DFT results

At the RPBE level, Mn at the Σ3 (112)[1-10] symmetric tilt grain boundary (coherent twin) in bcc Mo (1.37 solute atoms per nm²) (remark: the same calculation in r2SCAN missed its lab check) shows a lowest segregation energy E_seg,min with respect to the most stable solute site in bulk Mo (negative if bound) of -0.11 eV. According to DFT-r2SCAN, the P–C complex (P_{Si}–C_{Si}) in β-silicon nitride (charge -3, C1 symmetry, local vibrational mode: the 2nd highest of 5 found about its light atoms, in a phonon gap) (remark: its lab check passed, but had no case like this; the defect has a further local mode, which wasn't calculated; further local modes may be missing) has a mode frequency (harmonic) of 817 cm-1, a harmonic vibrational wavenumber after ¹²C → ¹³C isotopic substitution of the defect's C of 813 cm-1 and a harmonic LVM frequency for ¹⁵N instead of ¹⁴N at one nitrogen located 1.71 Å from the defect phosphorus of 815 cm-1. At the PBEsol ΔSCF on r2SCAN+rVV10 geometries level, a C atom (in C12H29HfN3; bonded to 3 H and C; one of 6 alike) of the adsorbed product of the step O-Hf(NEt2)3* + H → O-Hf(NEt2)2(NEtCHMe)* + H2 (earlier: Hf(NEt2)4 binds at O-H and loses NEt2 as HNEt2) on OH-terminated α-cristobalite SiO2(101) bearing 4.9 single Si–OH groups per square nanometer (coverage 0.61 per nm²) (remark: not checked against measurements; the product may have lower forms) shows a core-level C 1s binding-energy shift (relative to C bonded to 3 H and C in gaseous Hf(NEt2)4) of -0.05 eV. According to r2SCAN-D4//ωB97X-D3(BJ), gaseous Ru(dmae)⁻ (quintet, anion of: (2-dimethylaminoethoxo)ruthenium) (remark: the singlet is spin-contaminated, so the true gap may differ much) has a ΔE_elec(singlet − quintet) of 0.40 eV.